Calculated properties

According to DFT-r2SCAN, a tetragonal RhPd4Zn5(101) slab (P4/mmm) (11.9 Å slab) has a work function of 4.26 eV.

According to DFT-HSE06, a (001) slab of HfGe (thickness of about 10 Å, with substitution of the outermost Ge by Pb) has a work function of 3.99 eV.

At the HSE03 level, a tetragonal TaIr2(001) slab (I41/amd) (12.0 Å slab) shows a work function of 5.04 eV.

According to DFT-PBEsol, an orthorhombic Au5Ag2Al(100) slab (Pbam) (14.0 Å slab) has a work function of 4.71 eV.

At the DFT-HSE06 level, a tetragonal CaIrFeGe2(100) slab (I-4m2) (4.1 Å slab) (remark: doubtful) shows a work function of 3.82 eV.

At the rev-vdW-DF2 level, a monoclinic TiMoSi4(110) slab (C2/m) (10.1 Å slab) shows a work function of 4.10 eV.

At the vdW-DF2 level, an orthorhombic NbCoAs(010) slab (Pnma) (7.4 Å slab) shows a work function of 4.65 eV.

At the DFT-HSE06 level, a hexagonal ScPd6Sn2(10-10) slab (P-62m) (12.9 Å slab) shows a work function of 4.64 eV.

At the optB88-vdW level, an orthorhombic Sr2Au(001) slab (Pnnm) (9.0 Å slab) shows a work function of 2.87 eV.

According to r2SCAN+rVV10, a tetragonal CaRhNiSi2(100) slab (I-4m2) (4.0 Å slab) has a work function of 4.12 eV.

At the r2SCAN+SOC level, a cubic TiV2Mo(110) slab (Fm-3m) (6.5 Å slab) shows a work function of 4.64 eV.

According to DFT-r2SCAN, a monoclinic Ni3AgSn2Bi(010) slab (Cm) (6.3 Å slab) has a work function of 4.41 eV.

According to DFT-PBEsol, a tetragonal Co3Cu4(100) slab (I4mm) (6.2 Å slab) has a work function of 4.53 eV.

At the DFT-r2SCAN level, an orthorhombic NbWMo4(010) slab (Cmm2) (11.2 Å slab) shows a work function of 4.58 eV.

According to DFT-HSE06, a rhombohedral FeRh4Si2(10-11) slab (R-3m) (3.5 Å slab) has a work function of 4.48 eV.

According to DFT-HSE06, a trigonal Rh2Co3Ni(11-20) slab (P3m1) (6.4 Å slab) (remark: doubtful) has a work function of 4.43 eV.

According to DFT-HSE06, a tetragonal RuCuAl4(100) slab (P4/nbm) (11.9 Å slab) has a work function of 4.29 eV.

At the HLE16 level, a rhombohedral B2PSb(11-20) slab (R3m) (5.2 Å slab) shows a work function of 6.42 eV.

At the DFT-r2SCAN level, a trigonal SrAu2AgZn2(11-20) slab (P-3m1) (4.5 Å slab) (remark: doubtful) shows a work function of 3.80 eV.

At the DFT-r2SCAN level, a (001) film of YCoAl2 (about 14 Å thick) shows a work function of 4.06 eV.

According to DFT-r2SCAN, the (100) surface of HfNb2Ga2 (P4/mbm) (14.0 Å film) has a work function of 3.94 eV.

According to DFT (LDA), the (100) surface of NbNi2 (Cmcm) (7.8 Å film) has a work function of 4.93 eV.

At the DFT-PBEsol level, the (010) surface of MnAlSi (Pnma) (9.1 Å film) shows a work function of 4.39 eV.

At the HISS level, a trigonal TaCrN(10-10) slab (P31m) (4.4 Å slab) (remark: doubtful: this k-mesh is coarse for a metal) shows a work function of 3.74 eV.

At the DFT-PBEsol level, a (101) slab of RuCo4Al5 (~11 Å thick ({510} of the parent cubic lattice), outermost Al replaced by Ti) shows a work function of 4.02 eV.

At the DFT-HSE06 level, the (110) surface of SrPt2In2 (C2/m) (12.1 Å film) shows a work function of 4.09 eV.

According to DFT-r2SCAN, a tetragonal MgY3Ir2(101) slab (P4/mmm) (9.9 Å slab) has a work function of 3.51 eV.

According to DFT-PBEsol, a monoclinic K2NbCl2Br4(001) slab (C2/m) (11.8 Å slab) has a work function of 4.21 eV.

At the DFT-PBEsol level, an orthorhombic Pd8Zn2As(001) slab (Immm) (6.6 Å slab) shows a work function of 5.07 eV.

According to DFT-HSE06, a hexagonal Sc3Zr(11-20) slab (P-6m2) (9.8 Å slab) has a work function of 3.22 eV.

At the HISS level, a (100) slab of Ca2MgPt2 (thickness of about 9 Å, with substitution of the outermost Ca by Ba) shows a work function of 2.35 eV.

According to DFT-r2SCAN, a tetragonal MgCoGe(100) slab (P4/nmm) (9.6 Å slab) has a work function of 4.32 eV.